Calculated properties

Within r²SCAN, an O atom (bonded to 3 In; 3.35 Å from the defect) at interstitial H (charge +1; as a hydroxyl; nearest metals In at 2.6 Å, In at 2.6 Å, In at 2.9 Å, Ga at 3.1 Å and In at 3.1 Å) in low-density amorphous InGaZnO4 (5.24 g/cm³) (remark: not checked against measurements; a learned potential made the glass; without the cell's charged background, about 0.2 eV higher per unit of positive charge; with the core hole its sign may differ) is found to have an initial-state O 1s binding energy relative to the average for oxygen in the defect-free film of 0.22 eV and a ΔE_B(O 1s, initial state) with respect to the same site in the defect-free cell of 0.09 eV.

Within r²SCAN, an O atom (bonded to 2 Ga and 2 Zn; 3.18 Å from the defect) at an O vacancy (charge +2; the missing O was bonded to 2 In and 1 Ga; nearest metals Ga at 2.4 Å, In at 2.6 Å, Ga at 3.2 Å, In at 3.3 Å and Zn at 3.4 Å) in amorphous In-Ga-Zn oxide (In:Ga:Zn = 3:1:2) (remark: not checked against measurements; a learned potential made the glass; without the cell's charged background, about 0.2 eV higher per unit of positive charge; with the core hole its sign may differ) is found to have an initial-state O 1s binding energy relative to the average for oxygen in the defect-free film of 0.26 eV and a ΔE_B(O 1s, initial state) with respect to the same site in the defect-free cell of -0.16 eV.

Within r²SCAN, an O atom (bonded to 1 Ga and 2 Zn; 2.84 Å from the defect) at an O vacancy holding one H (charge +1; as H on metal; the missing O was bonded to 2 Ga and 1 Zn; nearest metals Ga at 1.8 Å, Zn at 1.9 Å, Zn at 2.5 Å, Ga at 3.2 Å and Zn at 3.6 Å) in amorphous Ga-Zn oxide (Ga:Zn = 1:2) (remark: not checked against measurements; a learned potential made the glass; includes a lasting rearrangement of the glass; without the cell's charged background, about 0.2 eV higher per unit of positive charge; with the core hole its sign may differ) is found to have an initial-state O 1s binding energy relative to the average for oxygen in the defect-free film of -0.41 eV and a ΔE_B(O 1s, initial state) with respect to the same site in the defect-free cell of 0.09 eV.

An O atom (bonded to 3 In and 1 Ga; 3.23 Å from the defect) at an O vacancy (charge 0; the missing O was bonded to 3 In; nearest metals In at 1.8 Å, In at 1.8 Å, In at 3.0 Å, In at 3.2 Å and In at 3.5 Å) in amorphous 10:1:1 indium-gallium-zinc oxide was studied in r²SCAN (remark: not checked against measurements; a learned potential made the glass; with the core hole its sign may differ), where its initial-state O 1s binding energy relative to the average for oxygen in the defect-free film equals 0.04 eV and its ΔE_B(O 1s, initial state) with respect to the same site in the defect-free cell equals -0.13 eV.

Within r²SCAN, an O atom (bonded to 3 Ga; 3.71 Å from the defect) at interstitial H (charge -1; as a hydroxyl; nearest metals Ga at 2.4 Å, Zn at 2.5 Å, Zn at 2.5 Å, In at 2.6 Å and Ga at 2.8 Å) in amorphous 1:2:1 indium-gallium-zinc oxide (remark: not checked against measurements; a learned potential made the glass; metals trap two of the electrons, and in HSE06 such forms are almost never as stable as charge +1; without the cell's charged background, about 0.2 eV higher per unit of positive charge; with the core hole its sign may differ) is found to have an initial-state O 1s binding energy relative to the average for oxygen in the defect-free film of 0.18 eV and a ΔE_B(O 1s, initial state) with respect to the same site in the defect-free cell of 0.06 eV.

Within r²SCAN, an O atom (bonded to 4 In; to 3 In without the defect; 3.14 Å from the defect) at interstitial H (charge -1; as H on metal; nearest metals In at 1.9 Å, In at 2.1 Å, Ga at 2.2 Å, Zn at 3.0 Å and Zn at 3.1 Å) in amorphous 5:1:3 indium-gallium-zinc oxide (remark: not checked against measurements; a learned potential made the glass; usually not the lowest form at this charge; without the cell's charged background, about 0.2 eV higher per unit of positive charge; with the core hole its sign may differ) is found to have an initial-state O 1s binding energy relative to the average for oxygen in the defect-free film of 0.10 eV and a ΔE_B(O 1s, initial state) with respect to the same site in the defect-free cell of 0.10 eV.

Within r²SCAN, an O atom (bonded to 4 Zn; to 2 In and 3 Zn without the defect; 3.82 Å from the defect) at an O vacancy holding one H (charge +1; as H on metal; the missing O was bonded to 4 In; nearest metals In at 1.9 Å, In at 2.2 Å, In at 2.5 Å, Zn at 2.9 Å and In at 2.9 Å) in non-crystalline In-Zn oxide of metal composition In:Zn = 1:2 (remark: not checked against measurements; a learned potential made the glass; without the cell's charged background, about 0.2 eV higher per unit of positive charge; with the core hole its sign may differ) is found to have an initial-state O 1s binding energy relative to the average for oxygen in the defect-free film of 0.21 eV and a ΔE_B(O 1s, initial state) with respect to the same site in the defect-free cell of -0.43 eV.

An O atom (bonded to 2 In and 2 Zn; 3.57 Å from the defect) at interstitial H (charge +1; as a hydroxyl; nearest metals Zn at 2.5 Å, Zn at 2.5 Å, In at 2.6 Å, Zn at 2.7 Å and In at 2.7 Å) in amorphous 1:1:4 indium-gallium-zinc oxide was studied in r²SCAN (remark: not checked against measurements; a learned potential made the glass; includes a lasting rearrangement of the glass; without the cell's charged background, about 0.2 eV higher per unit of positive charge; with the core hole its sign may differ), where its initial-state O 1s binding energy relative to the average for oxygen in the defect-free film equals 0.01 eV and its ΔE_B(O 1s, initial state) with respect to the same site in the defect-free cell equals 0.04 eV.

Within r²SCAN, an O atom (bonded to 4 In; 3.35 Å from the defect) at interstitial H (charge -1; as H on metal; nearest metals In at 1.9 Å, In at 2.0 Å, In at 2.7 Å, Zn at 2.9 Å and In at 3.2 Å) in amorphous 3:1:1 indium-gallium-zinc oxide (remark: not checked against measurements; a learned potential made the glass; usually not the lowest form at this charge; includes a lasting rearrangement of the glass; without the cell's charged background, about 0.2 eV higher per unit of positive charge; with the core hole its sign may differ) is found to have an initial-state O 1s binding energy relative to the average for oxygen in the defect-free film of 0.00 eV and a ΔE_B(O 1s, initial state) with respect to the same site in the defect-free cell of -0.03 eV.

An O atom (bonded to 1 Ga and 3 Zn; 2.88 Å from the defect) at interstitial H (charge -1; as a hydroxyl; nearest metals Zn at 2.3 Å, Zn at 2.4 Å, Ga at 2.4 Å, Zn at 2.7 Å and Zn at 2.9 Å) in amorphous In-Ga-Zn oxide (In:Ga:Zn = 1:3:6) was studied in r²SCAN (remark: not checked against measurements; a learned potential made the glass; metals trap two of the electrons, and in HSE06 such forms are almost never as stable as charge +1; without the cell's charged background, about 0.2 eV higher per unit of positive charge; with the core hole its sign may differ), where its initial-state O 1s binding energy relative to the average for oxygen in the defect-free film equals 0.25 eV and its ΔE_B(O 1s, initial state) with respect to the same site in the defect-free cell equals -0.04 eV.

Within r²SCAN, an O atom (bonded to 2 In and 2 Zn; 2.79 Å from the defect) at an O vacancy holding one H (charge +1; as H on metal; the missing O was bonded to 1 In, 1 Ga and 2 Zn; nearest metals Zn at 1.8 Å, Zn at 2.1 Å, In at 2.5 Å, Ga at 2.9 Å and Zn at 3.4 Å) in amorphous 4:2:3 indium-gallium-zinc oxide (remark: not checked against measurements; a learned potential made the glass; without the cell's charged background, about 0.2 eV higher per unit of positive charge; with the core hole its sign may differ) is found to have an initial-state O 1s binding energy relative to the average for oxygen in the defect-free film of 0.50 eV and a ΔE_B(O 1s, initial state) with respect to the same site in the defect-free cell of 0.23 eV.

Within r²SCAN, an O atom (bonded to 2 In and 2 Ga; 2.51 Å from the defect) at an O vacancy holding two H (charge 0; as two H on metals; the missing O was bonded to 1 In and 2 Ga; nearest metals Ga at 2.1 Å, Ga at 2.4 Å, In at 2.5 Å, Ga at 2.9 Å and Ga at 3.3 Å) in amorphous 1:4:1 indium-gallium-zinc oxide (remark: not checked against measurements; a learned potential made the glass; with the core hole its sign may differ) is found to have an initial-state O 1s binding energy relative to the average for oxygen in the defect-free film of -0.08 eV and a ΔE_B(O 1s, initial state) with respect to the same site in the defect-free cell of 0.17 eV.

An O atom (bonded to 3 In and 1 Ga; 3.98 Å from the defect) at interstitial H (charge -1; as a hydroxyl; nearest metals In at 2.6 Å, Ga at 2.6 Å, In at 2.8 Å, In at 2.8 Å and In at 3.1 Å) in non-crystalline In-Ga oxide of metal composition In:Ga = 3:1 was studied in r²SCAN (remark: not checked against measurements; a learned potential made the glass; it may ionize in a larger cell; metals trap two of the electrons, and in HSE06 such forms are almost never as stable as charge +1; includes a lasting rearrangement of the glass; without the cell's charged background, about 0.2 eV higher per unit of positive charge; with the core hole its sign may differ), where its initial-state O 1s binding energy relative to the average for oxygen in the defect-free film equals 0.25 eV and its ΔE_B(O 1s, initial state) with respect to the same site in the defect-free cell equals 0.05 eV.

Within r²SCAN, an O atom (bonded to 4 In; 2.82 Å from the defect) at interstitial H (charge +1; as a hydroxyl; nearest metals In at 2.5 Å, In at 2.6 Å, In at 2.7 Å, In at 2.9 Å and In at 3.0 Å) in non-crystalline In-Zn oxide of metal composition In:Zn = 5:1 (remark: not checked against measurements; a learned potential made the glass; without the cell's charged background, about 0.2 eV higher per unit of positive charge; with the core hole its sign may differ) is found to have an initial-state O 1s binding energy relative to the average for oxygen in the defect-free film of 0.18 eV and a ΔE_B(O 1s, initial state) with respect to the same site in the defect-free cell of -0.04 eV.

An O atom (bonded to 1 In, 2 Ga and 1 Zn; 2.13 Å from the defect) at interstitial H (charge -1; as H on metal; nearest metals In at 1.7 Å, In at 2.0 Å, Ga at 2.6 Å, Ga at 2.7 Å and Ga at 3.5 Å) in amorphous 3:2:1 indium-gallium-zinc oxide was studied in r²SCAN (remark: not checked against measurements; a learned potential made the glass; usually not the lowest form at this charge; without the cell's charged background, about 0.2 eV higher per unit of positive charge; with the core hole its sign may differ), where its initial-state O 1s binding energy relative to the average for oxygen in the defect-free film equals 0.43 eV and its ΔE_B(O 1s, initial state) with respect to the same site in the defect-free cell equals -0.17 eV.

An O atom (bonded to 2 In and 1 Ga; 3.35 Å from the defect) at interstitial H (charge -1; as a hydroxyl; nearest metals Ga at 2.4 Å, Ga at 2.4 Å, Ga at 2.6 Å, In at 2.9 Å and In at 3.1 Å) in non-crystalline In-Ga oxide of metal composition In:Ga = 1:1 was studied in r²SCAN (remark: not checked against measurements; a learned potential made the glass; it may ionize in a larger cell; metals trap two of the electrons, and in HSE06 such forms are almost never as stable as charge +1; includes a lasting rearrangement of the glass; without the cell's charged background, about 0.2 eV higher per unit of positive charge; with the core hole its sign may differ), where its initial-state O 1s binding energy relative to the average for oxygen in the defect-free film equals -0.07 eV and its ΔE_B(O 1s, initial state) with respect to the same site in the defect-free cell equals 0.15 eV.

Within r²SCAN, an O atom (bonded to 3 Ga; 2.54 Å from the defect) at interstitial H (charge -1; as a hydroxyl; nearest metals Ga at 2.4 Å, Ga at 2.4 Å, Ga at 2.8 Å, Ga at 3.2 Å and Ga at 3.4 Å) in non-crystalline Ga2O3 (remark: not checked against measurements; a learned potential made the glass; metals trap two of the electrons, and in HSE06 such forms are almost never as stable as charge +1; includes a lasting rearrangement of the glass; without the cell's charged background, about 0.2 eV higher per unit of positive charge; with the core hole its sign may differ) is found to have an initial-state O 1s binding energy relative to the average for oxygen in the defect-free film of -0.58 eV and a ΔE_B(O 1s, initial state) with respect to the same site in the defect-free cell of -0.52 eV.

An O atom (neighbours Ga at 1.86 Å (which has 5 O), Zn at 1.96 Å (4 O), In at 2.02 Å (5 O); 2.5 Å from the defect) at interstitial H (charge -1; as H on metal; nearest metals Zn at 1.7 Å, Zn at 1.7 Å, In at 2.7 Å, In at 3.2 Å and Zn at 3.4 Å) in amorphous 2:1:2 indium-gallium-zinc oxide was studied in r²SCAN (remark: not checked against measurements; a learned potential made the glass; usually not the lowest form at this charge; without the cell's charged background, about 0.2 eV higher per unit of positive charge; with the core hole its sign may differ), where its initial-state O 1s binding energy relative to the average for oxygen in the defect-free film equals -0.80 eV and its ΔE_B(O 1s, initial state) with respect to the same site in the defect-free cell equals -0.60 eV.

Within r²SCAN, an O atom (bonded to 3 Ga; 3.45 Å from the defect) at interstitial H (charge -1; as a hydroxyl; nearest metals Ga at 2.4 Å, Zn at 2.4 Å, Ga at 2.7 Å, Ga at 2.9 Å and Ga at 2.9 Å) in non-crystalline Ga-Zn oxide of metal composition Ga:Zn = 2:1 (remark: not checked against measurements; a learned potential made the glass; metals trap two of the electrons, and in HSE06 such forms are almost never as stable as charge +1; includes a lasting rearrangement of the glass; without the cell's charged background, about 0.2 eV higher per unit of positive charge; with the core hole its sign may differ) is found to have an initial-state O 1s binding energy relative to the average for oxygen in the defect-free film of 0.20 eV and a ΔE_B(O 1s, initial state) with respect to the same site in the defect-free cell of 0.19 eV.

An O atom (bonded to 2 In and 2 Ga; 3.65 Å from the defect) at an O vacancy holding two H (charge +2; as one H on metal and a hydroxyl; the missing O was bonded to 4 In; nearest metals In at 2.1 Å, In at 2.2 Å, In at 2.3 Å, In at 2.6 Å and In at 3.6 Å) in non-crystalline In-Ga oxide of metal composition In:Ga = 2:1 was studied in r²SCAN (remark: not checked against measurements; a learned potential made the glass; without the cell's charged background, about 0.2 eV higher per unit of positive charge; with the core hole its sign may differ), where its initial-state O 1s binding energy relative to the average for oxygen in the defect-free film equals 0.41 eV and its ΔE_B(O 1s, initial state) with respect to the same site in the defect-free cell equals 0.04 eV.